First-principles data

Q: What does LDA give for half-Heusler HfPdSn?
A: The energy of formation is -0.80 eV per atom.